Computed values

At the r2SCAN level, a sulfur atom occupying a phosphorus lattice site paired with a hydrogen interstitial in zinc blende indium phosphide (charge 0, C3v symmetry, local vibrational mode: the 2nd highest of 4 found about its light atoms, a bend or wag of H across its bond to In, 2-fold degenerate) (remark: the structure may be metastable in r2SCAN) shows a Δω_harm (H→D at the defect) of -195.9 cm^-1 and a harmonic isotopic frequency ratio ω_H/ω_D (D substituted for the H atom of the defect) of 1.385.
At the r2SCAN level, a carbon atom occupying an arsenic lattice site in cubic boron arsenide (charge -1, Td symmetry, local vibrational mode: the 4th highest of 4, 3-fold degenerate, in a phonon gap) (remark: its lab check passed, but had no case like this) shows a harmonic vibrational frequency shift on substituting ¹³C for the defect's ¹²C of -5.6 cm^-1.
At the r2SCAN level, an yttrium atom occupying a lanthanum lattice site paired with an oxygen interstitial in hexagonal lanthanum oxide [P-3m1, no. 164] (charge +2, at a 4-fold site of O, C1 symmetry, local vibrational mode: the 2nd highest of 2) (remark: its lab check passed, but had no case like this; the structure may be metastable in r2SCAN) shows a ¹⁶O → ¹⁸O isotope shift of the harmonic frequency (both defect O atoms substituted) of -25.6 cm^-1.
At the r2SCAN level, a gallium atom occupying an aluminum lattice site paired with a silicon atom occupying an aluminum lattice site in θ-alumina [C2/m, no. 12] (charge -1, C1 symmetry, local vibrational mode: the only one, mainly a stretch of O-Si) (remark: its lab check passed, but had no case like this) shows a Δω_harm (²⁸Si→³⁰Si at defect Si) of -3.8 cm^-1 and a change in harmonic vibrational frequency on ¹⁸O labelling of one ¹⁶O lying 1.65 Å from the Si of the defect of -42.6 cm^-1.
According to r2SCAN, a nitrogen atom occupying a selenium lattice site in 2H-tungsten diselenide [P6_3/mmc, no. 194] (2H polytype, at the measured lattice, charge 0, C3v symmetry, local vibrational mode: the 2nd highest of 3, 2-fold degenerate) has an isotopic shift in harmonic frequency on replacing the defect's ¹⁴N with ¹⁵N of -19.0 cm^-1.
At the r2SCAN level, a sodium atom occupying a tin lattice site paired with a hydrogen interstitial in alpha-tin monoxide [P4/nmm, no. 129] (charge 0, C1 symmetry, local vibrational mode: the 2nd highest of 3, a bend or wag of H across its bond to O) shows a Δω_harm (H→D at the defect) of -253.8 cm^-1, a harmonic isotopic frequency ratio ω_H/ω_D (D substituted for the H atom of the defect) of 1.380 and a change in harmonic vibrational frequency on ¹⁸O labelling of one ¹⁶O lying 0.98 Å from the H of the defect of -1.4 cm^-1.
At the r2SCAN level, a hydrogen interstitial paired with a hydrogen interstitial in zinc blende ZnS (charge 0, D2d symmetry, local vibrational mode: the highest of 4, mainly a stretch of H-H) shows a change in harmonic vibrational wavenumber upon substituting deuterium for both hydrogen atoms in the defect of -1247.2 cm^-1 and a harmonic isotopic frequency ratio ω_H/ω_D (D substituted at both H sites of the defect) of 1.414.
According to r2SCAN, Al on Y's site next to N on O's site in cubic Y2O3 [Ia-3] (charge -1, C1 symmetry, local vibrational mode: the only one found about its light atoms) (remark: its lab check passed, but had no case like this; may lie within the host's longitudinal optical band) has an isotopic shift in harmonic frequency on replacing the defect's ¹⁴N with ¹⁵N of -3.2 cm^-1.
At the r2SCAN level, a nitrogen atom occupying an oxygen lattice site paired with a nitrogen atom occupying an oxygen lattice site in monoclinic gallium oxide (charge +2, at a 3-fold site of O, Ci symmetry, local vibrational mode: the only one, mainly a stretch of N-N) (remark: its lab check passed, but had no case like this) shows a Δω_harm (¹⁴N → ¹⁵N at both defect N sites) of -52.5 cm^-1.
At the r2SCAN level, a nitrogen atom occupying an arsenic lattice site paired with a selenium atom occupying an arsenic lattice site in zinc blende gallium arsenide (charge +1, Cs symmetry, local vibrational mode: the 2nd highest of 3) shows an isotopic shift in harmonic frequency on replacing the defect's ¹⁴N with ¹⁵N of -14.2 cm^-1.
At the r2SCAN level, a boron atom occupying an aluminum lattice site paired with an oxygen atom occupying a nitrogen lattice site in w-aluminum nitride (charge 0, Cs symmetry, local vibrational mode: the only one, mostly of atoms other than the defect's B and O, in a phonon gap) (remark: its lab check passed, but had no case like this) shows a harmonic vibrational frequency shift on substituting ¹⁰B for the defect's ¹¹B of 1.5 cm^-1.
According to r2SCAN, a boron atom occupying a magnesium lattice site paired with a titanium atom occupying a magnesium lattice site in periclase (magnesium oxide) (charge +1, C1 symmetry, local vibrational mode: the 3rd highest of 4, mostly of atoms other than the defect's B) (remark: its lab check passed, but had no case like this) has a harmonic vibrational frequency shift on substituting ¹⁰B for the defect's ¹¹B of 1.8 cm^-1.
At the r2SCAN level, a silicon atom occupying an indium lattice site paired with a silicon atom occupying an indium lattice site in bixbyite indium oxide [Ia-3, no. 206] (charge +2, C1 symmetry, local vibrational mode: the highest of 8 found about its light atoms, mainly a stretch of O-Si) (remark: its lab check passed, but had no case like this; further local modes may be missing) shows a harmonic frequency shift Δω of the defect with a ³⁰Si–³⁰Si pair relative to ²⁸Si–²⁸Si of -7.3 cm^-1 and a change in harmonic vibrational frequency on ¹⁸O labelling of one ¹⁶O lying 1.66 Å from the Si of the defect of -25.1 cm^-1.
According to r2SCAN, a magnesium atom occupying a gallium lattice site paired with a fluorine interstitial in wurtzite gallium nitride [P6_3mc, no. 186] (charge 0, Cs symmetry, local vibrational mode: the 4th highest of 6, shared by the defect's F and Mg, in a phonon gap) (remark: its lab check passed, but had no case like this) has a harmonic wavenumber shift Δν̃ of the ²⁶Mg-labelled defect relative to the ²⁴Mg defect of -7.7 cm^-1 and a change in harmonic vibrational frequency upon ¹⁵N labeling of one ¹⁴N located 1.50 Å from the F of the defect of -5.2 cm^-1.
At the r2SCAN level, a silicon atom occupying an aluminum lattice site paired with a hydrogen interstitial in zinc blende aluminum arsenide [F-43m, no. 216] (charge 0, C3v symmetry, local vibrational mode: the 2nd highest of 2, a bend or wag of H across its bond to Si, 2-fold degenerate) shows a Δω_harm (H→D at the defect) of -252.3 cm^-1 and a harmonic isotopic frequency ratio ω_H/ω_D (D substituted for the H atom of the defect) of 1.400.
At the r2SCAN level, a sulfur atom occupying an oxygen lattice site paired with the zinc vacancy in wurtzite zinc oxide (charge 0, Cs symmetry, local vibrational mode: the 3rd highest of 4 found about its light atoms, in a phonon gap) (remark: its lab check passed, but had no case like this) shows a vibrational isotope shift Δν in the harmonic approximation with the defect's S changed from ³²S to ³⁴S of -3.0 cm^-1 and a change in harmonic vibrational frequency on ¹⁸O labelling of one ¹⁶O lying 1.75 Å from the S of the defect of -10.3 cm^-1.
At the r2SCAN level, Si on Ge's site next to interstitial Li in diamond-cubic Ge [Fd-3m] (at the measured lattice, charge +1, C2v symmetry, local vibrational mode: the highest of 6, shared by the defect's Si and Li) shows a change in harmonic vibrational wavenumber on substituting ⁶Li for ⁷Li in the defect of 16.3 cm^-1 and a Δω_harm (²⁸Si→³⁰Si at defect Si) of -5.0 cm^-1.
At the r2SCAN level, a nitrogen interstitial in 3C-silicon carbide [F-43m, no. 216] (3C polytype, charge -1, C1 symmetry, local vibrational mode: the highest of 2) shows an isotopic shift in harmonic frequency on replacing the defect's ¹⁴N with ¹⁵N of -30.3 cm^-1 and a ¹²C→¹³C isotope shift of the harmonic frequency for one C atom 1.43 Å from the defect's N of -13.2 cm^-1.
At the r2SCAN level, N on O's site next to N on O's site in rhombohedral LaAlO3 [R-3c] (charge +3, C1 symmetry, local vibrational mode: the only one, mainly a stretch of N-N) (remark: its lab check passed, but had no case like this) shows a Δω_harm (¹⁴N → ¹⁵N at both defect N sites) of -62.8 cm^-1.
According to r2SCAN, the oxygen vacancy paired with a hydrogen interstitial in cuprous oxide [Pn-3m, no. 224] (charge -1, C2v symmetry, local vibrational mode: the 2nd highest of 2) has a Δω_harm (H→D at the defect) of -280.8 cm^-1 and a harmonic isotopic frequency ratio ω_H/ω_D (D substituted for the H atom of the defect) of 1.393.
According to r2SCAN, a nitrogen atom occupying an oxygen lattice site paired with a silicon atom occupying a hafnium lattice site in polar orthorhombic hafnium oxide [Pca2_1, no. 29] (charge +1, at a 3-fold site of O, C1 symmetry, local vibrational mode: the 2nd highest of 3, mainly a stretch of O-Si) (remark: its lab check passed, but had no case like this) has a Δω_harm (²⁸Si→³⁰Si at defect Si) of -6.1 cm^-1 and a change in harmonic vibrational frequency on ¹⁸O labelling of one ¹⁶O lying 1.66 Å from the Si of the defect of -22.3 cm^-1.
According to r2SCAN, a magnesium atom occupying a titanium lattice site paired with a nitrogen atom occupying an oxygen lattice site in anatase titanium dioxide [I4_1/amd, no. 141] (charge 0, C1 symmetry, local vibrational mode: the only one, mainly a stretch of O-N) (remark: its lab check passed, but had no case like this) has an isotopic shift in harmonic frequency on replacing the defect's ¹⁴N with ¹⁵N of -17.0 cm^-1 and a change in harmonic vibrational frequency on ¹⁸O labelling of one ¹⁶O lying 1.37 Å from the N of the defect of -29.2 cm^-1.
According to r2SCAN, a chlorine atom occupying a selenium lattice site paired with a hydrogen interstitial in zinc blende ZnSe [F-43m, no. 216] (charge 0, C2v symmetry, local vibrational mode: the 3rd highest of 4, a bend or wag of H across its bonds to Zn and Zn) has a Δω_harm (H→D at the defect) of -175.9 cm^-1 and a harmonic isotopic frequency ratio ω_H/ω_D (D substituted for the H atom of the defect) of 1.400.
At the r2SCAN level, C on S's site next to a vacancy of W in 2H-WS2 [P63/mmc] (2H polytype, at the measured lattice, charge -2, C1 symmetry, local vibrational mode: the 2nd highest of 4) shows a harmonic vibrational frequency shift on substituting ¹³C for the defect's ¹²C of -23.8 cm^-1.